Computed values

## Rh<sub>2</sub>CuAl [P4/mmm, no. 123]
r2SCAN results
cell volume per atom: 12.9 A^3/atom

## In<sub>2</sub>HfBr<sub>2</sub>I<sub>4</sub> [C2/m, no. 12]
TM results
theoretical minimum direct band gap: 2.123 eV

## MgNiP [P6<sub>3</sub>/mmc, no. 194]
SevenNet-l3i5 (machine-learned potential) results
remark: without LO-TO splitting
ω<sub>max</sub>(Γ): 380 1/cm

## Ag<sub>2</sub>CdSnS<sub>2</sub>Se<sub>2</sub> [Fmm2, no. 42]
HSE06 results
CBM effective mass: 0.13 m_e